Computed values

NbRh [P4/mmm] by r2SCAN -> density of states within about 0.2 eV of the Fermi energy 0.783 states/eV per atom, average Fermi velocity 6.376 10⁵ m/s, Voigt–Reuss–Hill shear modulus 81.76 GPa, Hill-averaged Young's modulus 220.1 GPa, C11 380.9 GPa, C12 136.7 GPa
Ti2V2C3 [R3m], at 6 GPa by MS0 (remark: doubtful: the average over energy may be far from the value at the Fermi level itself, and can even change the other way) -> density of states within about 0.2 eV of the Fermi energy 0.377 states/eV per atom